Simulation summary

Task: estimate the LDA result for a (010)-oriented monoclinic Ti3C2O surface (space group C2/m) (d_slab = 9.1 Å).
Answer: work function 3.45 eV

Task: estimate the LDA result for a (001)-oriented tetragonal yttrium dicarbide surface (space group I4/mmm) (d_slab = 12.3 Å).
Answer: work function 4.64 eV

Q: What does r²SCAN give for a (100)-oriented tetragonal SnPd6Te2 surface (space group I4mm) (d_slab = 4.0 Å) (remark: doubtful)?
A: The work function is 4.76 eV.

Q: What does N12 give for a (100) thin film of Ir2YP2 (thickness t ≈ 8 Å (ordered-cell indices), Co substitution at the outermost Ir sites)?
A: The work function is 3.85 eV.

Task: estimate the PBEsol result for a (100)-oriented tetragonal AlZn2Sc2 surface (space group P4/mbm) (d_slab = 13.4 Å).
Answer: work function 3.34 eV

Q: What does r2SCAN+SOC give for a (110)-oriented Heusler InCu2Y surface (space group Fm-3m) (d_slab = 4.6 Å)?
A: The work function is 3.38 eV.

Q: What does WC give for a (101)-oriented tetragonal Co2LaAs2 surface (space group I4/mmm) (d_slab = 3.7 Å)?
A: The work function is 4.52 eV.

Task: estimate the LDA+SOC result for the (110) surface of MgZrRhIn (space group F-43m) (7.0 Å film).
Answer: work function 4.04 eV

Q: What does r²SCAN give for a (010)-oriented monoclinic CdMgTe2 surface (space group C2/m) (d_slab = 6.3 Å)?
A: The work function is 4.75 eV.

Task: estimate the r²SCAN result for a (110)-oriented cubic AlFeRuTi surface (space group F-43m) (d_slab = 4.2 Å) (remark: doubtful).
Answer: work function 4.52 eV

Q: What does PBEsol give for a (010)-oriented orthorhombic Ni4Pt3 surface (space group Immm) (d_slab = 3.6 Å)?
A: The work function is 5.34 eV.

Q: What does PBEsol give for a (110)-oriented cubic BiGaZn surface (space group F-43m) (d_slab = 4.6 Å) (remark: doubtful)?
A: The work function is 4.13 eV.

Task: estimate the PBEsol result for a (11-20) thin film of PdScSi (thickness t ≈ 11 Å (ordered-cell indices), Ag substitution at the outermost Pd sites).
Answer: work function 4.39 eV

Task: estimate the PBEsol result for a (11-20)-oriented hexagonal Ru7Mo surface (space group P-6m2) (d_slab = 4.1 Å).
Answer: work function 4.46 eV

Task: estimate the PBEsol result for a (100)-oriented tetragonal Ga2AgRh2 surface (space group P4/mbm) (d_slab = 7.1 Å).
Answer: work function 4.59 eV

Task: estimate the rev-vdW-DF2 result for the (100) surface of CaRuAsF (space group P4/nmm) (8.1 Å film).
Answer: work function 4.01 eV